Relaxed structures from a DFT study of one Y atom on free-standing monolayer 1H-MoTe2 with O in place of one Te of the upper face

They can include metastable forms and reference structures, such as a clean host or a free molecule. Learned potentials proposed many of the starting structures, and made any amorphous part.

A slab (Mo21OTe41Y, net moment 1 μB), relaxed in r2SCAN+rVV10:
64
Lattice="15.928 3.0653 0 -10.6187 12.2614 0 0 0 18" pbc="T T F"
Te 0.065 0.068 6.619
Te 1.799 3.121 6.903
Te 1.705 9.153 6.929
Te -7.041 12.268 6.918
Te -1.827 3.067 6.994
Te 5.336 3.084 6.993
Te 8.857 3.066 7.013
Te 12.413 3.117 7.025
Te -3.573 6.135 7.026
Te -0.036 6.131 6.974
Te 7.102 6.136 7.043
Te 3.549 6.156 6.996
Te -5.355 9.184 7.028
Te -1.8 9.196 7.018
Te 8.863 9.176 7.026
Te 3.569 12.225 7.039
Te -3.532 12.264 7.006
Te 0.006 12.267 6.994
Te 10.61 6.142 7.053
Te 5.34 9.19 7.051
Te 6.991 12.228 7.078
Mo 1.736 1.03 8.612
Mo 14.438 4.009 8.669
Mo 0.01 4.063 8.731
Mo 5.272 13.66 8.7
Mo 5.291 1.035 8.775
Mo -3.559 4.112 8.835
Mo 3.532 4.089 8.761
Mo 7.093 4.074 8.819
Mo 10.581 4.092 8.823
Mo -5.329 7.144 8.846
Mo -1.789 7.137 8.803
Mo 1.731 7.148 8.777
Mo 5.31 7.125 8.821
Mo 3.42 10.057 8.777
Mo -3.574 10.227 8.804
Mo 0.008 10.209 8.791
Mo -7.126 10.285 8.777
Mo -1.76 13.282 8.809
Mo 1.761 13.29 8.773
Mo 8.853 7.167 8.861
Mo 7.164 10.157 8.864
O 0.203 0.197 9.683
Te -1.691 2.97 10.54
Te 1.751 3.005 10.504
Te 3.563 12.186 10.466
Te -7.176 12.322 10.532
Te 6.952 12.416 10.549
Te 8.846 3.043 10.631
Te 5.288 3.068 10.577
Te 12.505 3.085 10.571
Te -3.534 6.141 10.634
Te -0.011 6.079 10.563
Te 3.505 6.111 10.576
Te 7.071 6.113 10.626
Te 10.625 6.128 10.637
Te 1.699 9.135 10.632
Te -5.373 9.236 10.589
Te -1.789 9.2 10.58
Te 5.292 9.171 10.596
Te -3.564 12.273 10.587
Te 0.022 12.261 10.589
Te 8.879 9.189 10.698
Y 4.723 14.709 11.381

A slab (Mo21OTe41Y, net moment 1 μB), relaxed in r2SCAN+rVV10:
64
Lattice="15.928 3.0653 0 -10.6187 12.2614 0 0 0 18" pbc="T T F"
Te 0.035 0.102 6.574
Te -1.807 3.081 6.898
Te 1.791 3.129 6.864
Te 5.324 3.073 6.928
Te -0.039 6.135 6.917
Te 1.718 9.175 6.92
Te -3.585 12.238 6.95
Te -0.107 12.191 6.864
Te -7.075 12.264 6.87
Te 8.867 3.037 6.981
Te 12.427 3.03 6.977
Te -3.593 6.1 6.987
Te 7.086 6.122 6.989
Te 10.609 6.111 6.968
Te 3.534 6.151 6.957
Te -5.367 9.173 6.951
Te -1.824 9.164 6.966
Te 5.305 9.173 6.951
Te 8.813 9.176 6.989
Te 7.009 12.232 6.959
Te 3.533 12.267 7.013
Mo 1.701 1.035 8.562
Mo 14.393 4.086 8.612
Mo 5.368 13.65 8.605
Mo 5.254 1.035 8.718
Mo -0.014 4.072 8.687
Mo 3.541 4.077 8.715
Mo -1.798 7.109 8.75
Mo 1.714 7.14 8.734
Mo 3.499 10.087 8.732
Mo -3.607 10.199 8.748
Mo -0.037 10.208 8.742
Mo -7.14 10.254 8.713
Mo -1.796 13.219 8.747
Mo 1.548 13.172 8.714
Mo 7.074 4.058 8.757
Mo 10.644 4.093 8.751
Mo -5.364 7.148 8.776
Mo 5.299 7.15 8.768
Mo 8.864 7.138 8.788
Mo 12.384 7.094 8.767
Mo 7.031 10.177 8.781
O 0.136 0.189 9.616
Te 3.551 12.297 10.365
Te -1.691 2.974 10.521
Te 1.741 3.002 10.458
Te 8.865 3.025 10.53
Te 12.528 3.006 10.463
Te 5.287 3.054 10.536
Te -3.569 6.098 10.547
Te -0.022 6.083 10.527
Te 3.501 6.108 10.523
Te -5.394 9.218 10.541
Te -1.819 9.168 10.528
Te -7.217 12.305 10.478
Te -3.615 12.253 10.528
Te 6.955 12.398 10.507
Te 7.069 6.103 10.556
Te 10.628 6.096 10.585
Te 1.716 9.163 10.551
Te 5.274 9.172 10.583
Te 8.813 9.192 10.583
Te -0.088 12.197 10.605
Y 4.784 14.793 11.426

A slab (Mo21OTe41Y, net moment 1 μB), relaxed in r2SCAN+rVV10:
64
Lattice="15.928 3.0653 0 -10.6187 12.2614 0 0 0 18" pbc="T T F"
Y 5.297 13.072 6.113
Te 0.001 0.153 7.733
Te -1.8 3.088 8.224
Te 1.795 3.079 8.233
Te 12.406 3.109 8.212
Te -0.013 6.131 8.243
Te 5.308 9.117 8.238
Te -5.297 9.201 8.244
Te 1.748 9.154 8.246
Te -7.094 12.306 8.213
Te -0.021 12.264 8.244
Te 5.327 3.072 8.27
Te 8.864 3.062 8.292
Te -3.554 6.14 8.285
Te 3.531 6.111 8.292
Te 7.09 6.109 8.308
Te 10.614 6.129 8.261
Te -1.763 9.202 8.287
Te 8.864 9.157 8.259
Te 3.516 12.192 8.301
Te 7.084 12.202 8.302
Te -3.55 12.266 8.281
Mo 5.295 13.642 9.842
Mo 1.604 0.956 9.926
Mo 14.323 4.033 9.919
Mo -0.008 4.073 10.012
Mo 3.545 10.09 10.047
Mo -7.069 10.27 10.003
Mo 1.753 13.332 10.002
Mo 5.275 1.04 10.054
Mo 3.549 4.055 10.066
Mo 7.086 4.062 10.089
Mo 10.665 4.102 10.057
Mo -1.761 7.141 10.066
Mo 1.734 7.136 10.069
Mo 5.302 7.134 10.085
Mo 8.88 7.143 10.085
Mo 12.373 7.136 10.058
Mo -5.343 7.173 10.065
Mo 7.063 10.098 10.052
Mo -3.557 10.215 10.067
Mo 0.034 10.236 10.061
Mo -1.759 13.269 10.072
O -0.003 0.084 10.842
Te 3.651 12.34 11.688
Te 6.952 12.352 11.686
Te -1.729 2.969 11.794
Te 1.715 2.959 11.797
Te 12.541 3.09 11.791
Te -3.549 6.127 11.848
Te -1.761 9.204 11.846
Te -7.22 12.288 11.793
Te 5.301 3.046 11.881
Te 8.898 3.057 11.862
Te -0.014 6.079 11.857
Te 3.512 6.096 11.862
Te 7.089 6.115 11.873
Te 10.645 6.115 11.882
Te -5.364 9.23 11.851
Te 1.77 9.181 11.875
Te 5.302 9.171 11.887
Te 8.843 9.198 11.882
Te -3.567 12.266 11.854
Te 0.052 12.288 11.851

A slab (Mo21OTe41Y, net moment 1 μB), relaxed in r2SCAN+rVV10:
64
Lattice="15.928 3.0653 0 -10.6187 12.2614 0 0 0 18" pbc="T T F"
Y 3.108 14.06 6.156
Te 0.01 0.009 7.714
Te -0.017 12.256 8.134
Te -1.776 3.09 8.171
Te 1.794 3.067 8.172
Te 5.32 3.078 8.21
Te 8.834 3.078 8.218
Te -3.547 6.132 8.226
Te 0.006 6.138 8.192
Te 3.542 6.126 8.244
Te 10.585 6.17 8.219
Te 5.323 9.149 8.222
Te -5.296 9.194 8.188
Te -1.762 9.189 8.221
Te 1.772 9.178 8.209
Te 8.84 9.206 8.243
Te 7.092 12.246 8.169
Te -7.066 12.278 8.162
Te -3.542 12.27 8.219
Te 12.389 3.177 8.315
Te 7.082 6.128 8.261
Te 3.63 12.209 8.315
Mo 1.637 0.94 9.86
Mo 14.423 4.092 9.904
Mo 5.441 13.512 9.9
Mo 5.288 1.043 9.993
Mo 0.002 4.082 9.962
Mo 3.545 4.057 10.006
Mo 7.079 4.065 10.034
Mo 10.56 4.148 10.027
Mo -1.756 7.134 10.008
Mo 5.309 7.148 10.046
Mo 12.376 7.136 10.006
Mo -5.31 7.178 10.018
Mo 1.749 7.153 10.018
Mo 8.856 7.168 10.045
Mo 3.556 10.136 10.024
Mo -7.081 10.224 9.957
Mo -3.547 10.216 9.999
Mo 0.02 10.246 9.993
Mo 7.047 10.23 10.013
Mo 1.687 13.24 9.972
Mo -1.741 13.285 9.997
O 0.052 0.031 10.758
Te 1.723 2.942 11.733
Te 12.531 3.098 11.7
Te -7.197 12.282 11.729
Te 3.634 12.369 11.697
Te -1.719 2.991 11.765
Te 5.294 3.048 11.822
Te 8.866 3.048 11.827
Te -3.534 6.123 11.801
Te -0.001 6.09 11.802
Te 3.513 6.098 11.813
Te 7.082 6.119 11.833
Te 10.629 6.147 11.844
Te -5.333 9.232 11.797
Te -1.759 9.2 11.781
Te 1.761 9.203 11.818
Te 5.313 9.197 11.844
Te 8.836 9.24 11.817
Te -3.553 12.27 11.78
Te 0.014 12.27 11.822
Te 7.035 12.359 11.766

A slab (Mo21OTe41Y, net moment 1 μB), relaxed in r2SCAN+rVV10:
64
Lattice="15.928 3.0653 0 -10.6187 12.2614 0 0 0 18" pbc="T T F"
Te 1.817 3.209 6.918
Te -6.949 12.221 6.92
Te 12.333 3.04 6.955
Te 5.331 3.081 7.018
Te 8.842 3.076 6.986
Te 3.584 6.209 6.995
Te 7.115 6.183 7.024
Te -1.791 9.143 7.021
Te 1.757 9.183 6.993
Te -3.504 12.228 6.981
Te -0.032 12.218 6.982
Te 3.496 12.242 6.96
Te 0.151 0.095 7.112
Te -1.73 2.955 7.115
Te -3.546 6.067 7.088
Te -0.013 6.111 7.056
Te 10.646 6.152 7.082
Te -5.323 9.17 7.081
Te 8.828 9.246 7.091
Te 5.344 9.264 7.057
Te 7.016 12.359 7.103
Mo 2.151 1.248 8.701
Mo 14.044 3.864 8.826
Mo 0.085 4.069 8.84
Mo 7.107 4.121 8.794
Mo 10.597 4.053 8.81
Mo 3.549 4.176 8.781
Mo 1.786 7.167 8.809
Mo 5.341 7.201 8.821
Mo -3.518 10.215 8.824
Mo -0.017 10.179 8.796
Mo 3.492 10.226 8.806
Mo -5.25 13.239 8.782
Mo -1.773 13.283 8.781
Mo 1.723 13.256 8.771
Mo 5.086 13.303 8.827
Mo -3.489 4.032 8.896
Mo -5.305 7.132 8.883
Mo -1.784 7.127 8.851
Mo 8.852 7.181 8.861
Mo -7.063 10.294 8.851
Mo 7.068 10.308 8.889
O 4.605 14.916 10.001
Te 5.332 3.081 10.54
Te -1.652 2.881 10.64
Te 12.274 2.976 10.645
Te 8.824 3.055 10.596
Te 0.02 6.13 10.616
Te 7.082 6.142 10.625
Te 10.62 6.093 10.634
Te 3.576 6.191 10.607
Te -5.297 9.207 10.63
Te -1.768 9.181 10.625
Te 1.746 9.186 10.609
Te 5.284 9.243 10.621
Te -0.028 12.234 10.574
Te 3.413 12.217 10.634
Te -3.491 12.263 10.605
Te 6.982 12.45 10.646
Te 1.88 3.196 10.656
Te -3.522 6.091 10.673
Te 8.829 9.227 10.671
Te -6.943 12.293 10.662
Y 0.706 0.461 11.082

A slab (Mo21OTe41Y, net moment 1 μB), relaxed in r2SCAN+rVV10:
64
Lattice="15.928 3.0653 0 -10.6187 12.2614 0 0 0 18" pbc="T T F"
Te 5.057 15.177 6.926
Te 12.21 3.01 7.187
Te 3.545 6.317 7.231
Te -3.424 12.149 7.215
Te 3.405 12.139 7.175
Te -1.776 2.973 7.342
Te 8.78 3.045 7.305
Te -0.011 6.119 7.342
Te 10.584 6.123 7.34
Te 7.062 6.165 7.348
Te -5.293 9.143 7.348
Te -1.804 9.12 7.328
Te 1.701 9.171 7.314
Te 5.314 9.245 7.335
Te -0.06 12.201 7.269
Te 7.022 12.317 7.34
Te 5.295 3.072 7.423
Te 1.775 3.162 7.41
Te -3.541 6.06 7.351
Te 8.837 9.223 7.355
Te -6.999 12.209 7.411
Mo 13.982 3.841 8.981
Mo 1.714 13.237 9.02
Mo 5.009 13.243 8.978
Mo 10.549 4.027 9.094
Mo 7.108 4.122 9.145
Mo -1.775 7.11 9.144
Mo 12.385 7.07 9.128
Mo 1.773 7.169 9.146
Mo 5.285 7.211 9.139
Mo 8.822 7.174 9.14
Mo -3.516 10.196 9.144
Mo -0.057 10.188 9.107
Mo 3.463 10.212 9.095
Mo 7.052 10.283 9.129
Mo -1.782 13.247 9.104
Mo 3.467 2.008 9.208
Mo -0.061 4.137 9.163
Mo 3.531 4.543 9.173
Mo -5.284 7.116 9.151
Mo -7.034 10.125 9.161
Mo -4.93 13.055 9.166
Y 1.111 0.609 9.405
O 4.712 14.978 10.053
Te -1.767 2.83 10.85
Te 6.902 12.401 10.849
Te 8.834 3.035 10.923
Te 12.312 2.973 10.882
Te 5.336 3.087 10.921
Te -3.531 6.037 10.937
Te 10.596 6.084 10.904
Te 7.068 6.172 10.937
Te -1.773 9.139 10.936
Te 1.716 9.222 10.919
Te 8.819 9.231 10.931
Te 5.287 9.281 10.91
Te 0.012 12.244 10.878
Te 3.427 12.251 10.895
Te 1.792 3.256 11.005
Te -0.016 6.145 10.965
Te -5.277 9.131 10.962
Te -6.889 12.176 11
Te 3.556 6.366 11.074
Te -3.345 12.157 11.059

A slab (Mo21OTe41Y, net moment 1 μB), relaxed in r2SCAN+rVV10:
64
Lattice="15.928 3.0653 0 -10.6187 12.2614 0 0 0 18" pbc="T T F"
Te 4.118 14.616 5.722
Y 0.224 0.14 7.948
Te 12.382 2.98 8.465
Te 1.845 3.08 8.545
Te -7.044 12.313 8.541
Te 3.452 12.3 8.462
Te 5.383 3.113 8.581
Te 8.898 3.091 8.603
Te -3.515 6.064 8.61
Te 0.035 6.093 8.585
Te 10.679 6.12 8.59
Te 3.595 6.172 8.605
Te 7.127 6.198 8.595
Te -1.779 9.15 8.595
Te -5.32 9.216 8.576
Te 1.794 9.202 8.603
Te 5.317 9.296 8.587
Te 8.83 9.277 8.607
Te -0.053 12.218 8.568
Te -3.535 12.266 8.59
Te -1.599 2.773 8.679
Te 6.906 12.562 8.675
O 0.292 0.164 10.349
Mo 1.968 1.139 10.435
Mo 5.33 1.076 10.384
Mo 14.098 3.486 10.383
Mo 0.163 4.063 10.395
Mo 3.614 4.097 10.386
Mo 7.122 4.137 10.383
Mo 10.699 4.076 10.402
Mo 12.462 7.049 10.381
Mo -1.74 7.095 10.385
Mo 1.789 7.148 10.389
Mo -5.298 7.184 10.382
Mo 5.353 7.239 10.386
Mo 8.907 7.192 10.384
Mo -3.548 10.211 10.382
Mo -0.012 10.195 10.379
Mo 3.545 10.297 10.403
Mo 7.034 10.35 10.379
Mo -7.016 10.358 10.391
Mo -1.772 13.282 10.378
Mo 1.716 13.253 10.366
Mo 4.754 13.529 10.381
Te -1.612 2.748 12.061
Te 6.882 12.565 12.06
Te 5.379 3.11 12.184
Te 8.882 3.083 12.168
Te -3.514 6.059 12.154
Te 0.031 6.094 12.193
Te 10.688 6.133 12.179
Te 3.597 6.17 12.167
Te 7.13 6.196 12.174
Te -5.32 9.215 12.19
Te -1.779 9.155 12.168
Te 1.779 9.196 12.174
Te 5.334 9.299 12.183
Te 8.827 9.283 12.156
Te -0.05 12.221 12.179
Te -3.532 12.265 12.171
Te 12.361 2.963 12.276
Te 1.862 3.104 12.256
Te -7.013 12.312 12.256
Te 3.428 12.292 12.278

A slab (Mo21OTe41Y, net moment 1 μB), relaxed in r2SCAN+rVV10:
64
Lattice="15.928 3.0653 0 -10.6187 12.2614 0 0 0 18" pbc="T T F"
Te -0.051 0.246 6.612
Te 1.787 3.313 6.804
Te -1.84 3.161 6.928
Te 5.309 3.049 7.035
Te -0.033 6.236 6.988
Te -5.194 9.115 6.966
Te 7.218 12.046 6.978
Te -7.204 12.201 7.015
Te 10.613 6.036 7.112
Te -3.561 6.113 7.064
Te 7.071 6.112 7.136
Te 3.56 6.201 7.071
Te 8.87 9.093 7.081
Te -1.734 9.243 7.122
Te -3.556 12.25 7.087
Te 8.882 3.025 7.176
Te 5.219 9.246 7.216
Te 1.803 9.294 7.213
Te 0.07 12.262 7.242
Te 12.435 2.929 7.271
Te 3.98 12.54 8.008
Mo 1.58 1.356 8.558
Mo -9.452 11.027 8.586
Mo -0.023 4.143 8.724
Mo 14.285 4.288 8.742
Mo 3.496 4.086 8.787
Mo -6.935 10.006 8.762
Mo -5.414 13.255 8.8
Mo 7.039 4.04 8.901
Mo -5.309 7.138 8.865
Mo -1.794 7.147 8.851
Mo 1.717 7.121 8.86
Mo 5.3 7.142 8.932
Mo 8.89 7.101 8.918
Mo 12.389 7.127 8.855
Mo 7.138 10.049 8.924
Mo -3.583 10.189 8.874
Mo 10.649 4.075 8.975
Mo -0.027 10.213 9.01
Mo -1.823 13.228 8.954
Mo 3.478 10.111 9.177
Mo 1.634 13.185 9.238
O 0.046 0.362 9.61
Te -7.423 12.203 10.383
Te 5.202 3.002 10.62
Te -1.701 3.123 10.628
Te 1.689 3.103 10.572
Te -0.05 6.086 10.62
Te 3.499 6.073 10.645
Te 7.062 12.197 10.615
Te 8.812 3.039 10.718
Te -3.546 6.103 10.65
Te 7.078 6.076 10.696
Te 10.655 6.131 10.724
Te -5.308 9.149 10.703
Te -1.853 9.146 10.699
Te 8.915 9.132 10.728
Te -3.708 12.238 10.662
Te 12.536 3.167 10.77
Te 1.631 8.99 10.804
Te 5.366 9.104 10.808
Y 4.647 14.095 10.823
Te -0.224 12.197 10.902
Te 3.037 11.8 11.388

A slab (Mo21OTe41Y, net moment 1 μB), relaxed in r2SCAN+rVV10:
64
Lattice="15.928 3.0653 0 -10.6187 12.2614 0 0 0 18" pbc="T T F"
Te 0.051 0.878 6.483
Te 3.073 11.769 6.908
Te -1.886 3.384 7.245
Te 12.378 3.087 7.294
Te -0.212 12.184 7.347
Te 1.863 3.31 7.391
Te 10.579 6.14 7.446
Te 8.779 3.021 7.49
Te -0.038 6.214 7.469
Te 1.661 9.032 7.481
Te -1.839 9.185 7.527
Te 5.279 3.009 7.556
Te 3.562 6.149 7.561
Te 7.064 6.088 7.593
Te -3.606 6.197 7.563
Te 5.386 9.146 7.566
Te -5.326 9.158 7.579
Te 8.87 9.173 7.585
Te -7.193 12.139 7.626
Te -3.658 12.227 7.583
Y 4.541 13.939 7.934
Te 7.006 12.264 8.036
Mo 14.247 4.409 8.902
Mo 1.49 1.216 9.032
Mo 1.63 13.143 9.02
Mo -0.065 4.138 9.181
Mo 10.619 4.077 9.186
Mo 3.462 10.105 9.186
Mo 7.058 4.013 9.349
Mo 3.551 4.095 9.345
Mo 1.723 7.089 9.346
Mo 8.904 7.101 9.34
Mo 12.367 7.134 9.261
Mo -1.774 7.155 9.331
Mo -0.027 10.22 9.263
Mo -1.79 13.243 9.295
Mo 5.186 1 9.363
Mo 5.289 7.132 9.38
Mo -5.323 7.152 9.427
Mo -3.562 10.172 9.377
Mo 7.171 10 9.495
Mo -6.892 10.073 9.538
O 15.759 3.222 9.643
Mo 6.346 13.929 10.125
Te 3.865 12.463 10.575
Te 12.599 3.04 10.72
Te -1.748 3.002 10.993
Te 1.643 3.035 11.007
Te 0.076 12.28 11.039
Te 8.927 3.03 11.067
Te 10.679 6.009 11.075
Te -3.507 6.059 11.126
Te -0.038 6.075 11.114
Te 7.091 6.077 11.13
Te -1.723 9.2 11.126
Te 1.752 9.206 11.072
Te 5.202 9.189 11.15
Te -7.412 12.278 11.086
Te -3.582 12.265 11.118
Te 5.273 3.025 11.168
Te 3.51 6.102 11.167
Te 8.952 9.013 11.253
Te -5.15 9.128 11.318
Te 7.412 11.928 11.517

A slab (Mo21OTe41Y, net moment 1 μB), relaxed in r2SCAN+rVV10:
64
Lattice="15.928 3.0653 0 -10.6187 12.2614 0 0 0 18" pbc="T T F"
Te -10.423 12.086 6.611
Te -6.86 12.146 6.813
Te 7.146 12.129 6.95
Te 1.633 2.987 7.003
Te 5.257 3.048 7.01
Te -1.886 3.289 6.955
Te -3.562 6.17 7.043
Te -0.005 6.298 6.953
Te -5.239 9.144 7.006
Te 3.483 6.125 7.066
Te 7.032 6.107 7.116
Te 8.851 9.114 7.099
Te 5.255 9.205 7.105
Te -1.736 9.258 7.091
Te 1.788 9.29 7.146
Te -3.457 12.288 7.102
Te 8.878 3.073 7.233
Te 10.589 6.01 7.201
Te 0.058 12.381 7.231
Te 3.466 12.383 7.271
Te 12.85 3.317 8
Mo 1.961 0.697 8.56
Mo -0.489 1.633 8.572
Mo -0.119 4.333 8.748
Mo -7.036 10.178 8.743
Mo 3.443 4.007 8.782
Mo -5.357 13.25 8.801
Mo 5.56 13.29 8.75
Mo 6.934 4.043 8.892
Mo 5.248 7.143 8.884
Mo 8.807 7.11 8.931
Mo -5.302 7.161 8.858
Mo -1.77 7.173 8.853
Mo 1.718 7.175 8.866
Mo 12.266 7.272 8.901
Mo -3.557 10.218 8.858
Mo 7.079 10.194 8.859
Mo -0.016 10.26 8.945
Mo 3.573 10.251 8.958
Mo -1.788 13.276 9.007
Mo 10.481 4.091 9.169
Mo 1.635 13.235 9.241
O -10.282 12.124 9.606
Te 1.53 2.811 10.372
Te 5.127 3.001 10.635
Te -1.836 3.089 10.601
Te 3.453 6.038 10.617
Te -5.332 9.197 10.629
Te -7.114 12.172 10.588
Te 7.173 12.263 10.634
Te 6.987 6.098 10.687
Te -3.555 6.207 10.698
Te -0.028 6.177 10.691
Te -1.815 9.187 10.674
Te 1.774 9.196 10.703
Te 5.334 9.164 10.696
Te 8.839 9.2 10.665
Te -3.646 12.237 10.676
Te 8.574 3.054 10.802
Y 14.521 3.106 10.807
Te 10.562 6.219 10.799
Te 3.716 12.331 10.771
Te -0.153 12.142 10.907
Te 11.729 2.885 11.389

A slab (Mo21OTe41Y, net moment 1 μB), relaxed in r2SCAN+rVV10:
64
Lattice="15.928 3.0653 0 -10.6187 12.2614 0 0 0 18" pbc="T T F"
Te -10.46 12.225 6.814
Te -6.857 12.12 6.998
Te 11.998 2.94 7.08
Te 0.011 6.31 7.128
Te 7.166 12.173 7.117
Te 1.786 3.063 7.197
Te 5.255 3.054 7.208
Te -1.8 3.157 7.172
Te -5.263 9.099 7.204
Te -3.555 12.224 7.247
Te -0.145 12.176 7.219
Te 8.705 3.033 7.297
Te -3.537 6.092 7.264
Te 7.015 6.138 7.281
Te 10.551 6.069 7.268
Te 3.51 6.183 7.268
Te 8.835 9.144 7.28
Te -1.802 9.181 7.268
Te 1.779 9.288 7.306
Te 5.268 9.251 7.261
Te 3.514 12.452 7.385
Mo 2.076 0.682 8.819
Mo -0.105 1.861 8.788
Mo 5.651 13.402 8.921
Mo 3.539 4.09 9.014
Mo -0.05 4.435 8.99
Mo -5.301 7.121 9.047
Mo 12.297 7.116 9.043
Mo -7.033 10.172 8.959
Mo -3.593 10.184 9.045
Mo 7.061 10.246 9.037
Mo -5.378 13.247 9
Mo 6.931 4.064 9.059
Mo 10.439 4.068 9.09
Mo -1.749 7.137 9.054
Mo 8.811 7.108 9.073
Mo 1.724 7.198 9.06
Mo 5.267 7.213 9.068
Mo -0.072 10.215 9.087
Mo 3.568 10.309 9.081
Mo -1.851 13.213 9.083
Mo 1.418 13.188 9.115
Y 13.933 3.094 9.174
O -10.308 12.258 9.787
Te -1.748 2.948 10.717
Te 1.689 2.932 10.654
Te 3.626 12.523 10.735
Te 5.196 3.016 10.845
Te -3.536 6.079 10.84
Te 3.496 6.13 10.829
Te -5.334 9.147 10.833
Te 8.824 9.183 10.831
Te -3.642 12.225 10.845
Te 7.136 12.302 10.846
Te 8.668 3.035 10.861
Te 7.007 6.128 10.857
Te 10.571 6.098 10.877
Te 0 6.232 10.944
Te -1.837 9.164 10.859
Te 1.782 9.266 10.851
Te 5.301 9.262 10.871
Te -7.069 12.155 10.857
Te -0.18 12.158 10.978
Te 11.924 2.928 11.186

A slab (Mo21OTe41Y, net moment 1 μB), relaxed in r2SCAN+rVV10:
64
Lattice="15.928 3.0653 0 -10.6187 12.2614 0 0 0 18" pbc="T T F"
Te 5.139 15.287 6.818
Te 12.127 2.951 7.006
Te 0.033 6.262 7.131
Te -6.706 12.12 7.072
Te 3.467 12.191 7.101
Te -1.802 3.039 7.209
Te 1.804 3.143 7.188
Te 10.58 6.142 7.231
Te -5.158 9.091 7.204
Te -0.014 12.177 7.188
Te 5.334 3.014 7.274
Te 8.791 3.063 7.255
Te -3.494 6.107 7.259
Te 3.573 6.145 7.284
Te 7.065 6.153 7.295
Te -1.716 9.162 7.262
Te 1.836 9.186 7.265
Te 5.367 9.247 7.266
Te 8.857 9.244 7.309
Te -3.429 12.204 7.278
Te 7.107 12.433 7.385
Mo 0.097 1.839 8.797
Mo 13.831 3.742 8.828
Mo 4.966 13.395 8.919
Mo 10.623 4.069 9.001
Mo 0.063 4.407 9.001
Mo 12.359 7.122 9.021
Mo 0.054 10.195 9.043
Mo 3.591 10.277 9.039
Mo 1.743 13.249 8.953
Mo -1.674 13.254 9.033
Mo 3.614 4.08 9.056
Mo 7.06 4.084 9.071
Mo -5.222 7.135 9.081
Mo -1.696 7.117 9.058
Mo 1.762 7.151 9.059
Mo 5.307 7.216 9.08
Mo 8.862 7.157 9.069
Mo -6.718 10.101 9.106
Mo -3.466 10.138 9.078
Mo 7.075 10.286 9.084
Mo -5.142 13.249 9.084
Y -8.63 12.264 9.174
O 15.602 3.05 9.793
Te -1.706 2.91 10.661
Te 1.748 2.927 10.724
Te 7.004 12.507 10.728
Te 8.865 3.061 10.822
Te -3.467 6.052 10.85
Te 10.634 6.098 10.833
Te 1.84 9.21 10.836
Te 0.055 12.231 10.83
Te 5.33 3.031 10.873
Te 12.327 2.979 10.854
Te 3.547 6.121 10.851
Te 7.077 6.149 10.857
Te -1.682 9.159 10.86
Te 8.86 9.232 10.853
Te 5.332 9.268 10.879
Te -3.376 12.22 10.852
Te 3.496 12.33 10.858
Te 0.038 6.197 10.953
Te -5.13 9.072 10.979
Te -6.62 12.106 11.182

A slab (Mo21OTe41Y, net moment 1 μB), relaxed in r2SCAN+rVV10:
64
Lattice="15.928 3.0653 0 -10.6187 12.2614 0 0 0 18" pbc="T T F"
Te 5.02 14.086 5.66
Y 0.049 0.795 7.448
Te -1.718 3.006 8.733
Te 1.777 3.067 8.7
Te 5.341 3.081 8.692
Te 8.916 3.089 8.714
Te 12.551 3.069 8.681
Te -3.537 6.136 8.723
Te 10.633 6.141 8.707
Te 0.013 6.158 8.712
Te 3.557 6.152 8.728
Te 7.091 6.156 8.726
Te -5.346 9.208 8.711
Te -1.772 9.212 8.72
Te 1.805 9.231 8.738
Te 5.311 9.222 8.734
Te 8.828 9.232 8.735
Te -7.201 12.257 8.66
Te -3.562 12.279 8.708
Te 0.03 12.275 8.704
Te 3.628 12.323 8.69
Te 6.979 12.342 8.726
O 5.344 15.252 9.394
Mo 1.551 0.949 10.452
Mo 5.24 1.047 10.474
Mo 14.439 3.878 10.505
Mo 0.024 4.094 10.497
Mo 3.562 4.071 10.495
Mo 7.111 4.096 10.501
Mo 10.73 4.102 10.495
Mo 12.411 7.124 10.496
Mo -5.309 7.167 10.516
Mo -1.759 7.155 10.512
Mo 1.78 7.161 10.522
Mo 5.315 7.166 10.532
Mo 8.87 7.165 10.518
Mo -7.135 10.243 10.495
Mo -3.566 10.231 10.499
Mo 0.01 10.239 10.511
Mo 3.574 10.278 10.54
Mo 7.05 10.259 10.532
Mo -1.755 13.299 10.491
Mo 1.838 13.301 10.484
Mo 5.218 13.534 10.517
Te -7.23 12.3 12.248
Te -1.691 2.935 12.251
Te 1.742 2.984 12.266
Te 5.323 3.06 12.286
Te 8.92 3.082 12.277
Te 12.561 3.06 12.288
Te -3.526 6.112 12.297
Te 0.005 6.127 12.31
Te 3.542 6.11 12.309
Te 7.101 6.133 12.31
Te 10.662 6.127 12.302
Te -5.348 9.226 12.296
Te -1.78 9.218 12.295
Te 1.784 9.227 12.309
Te 5.314 9.217 12.336
Te 8.842 9.228 12.313
Te -3.577 12.292 12.265
Te 0.029 12.296 12.283
Te 3.581 12.367 12.34
Te 6.971 12.382 12.278
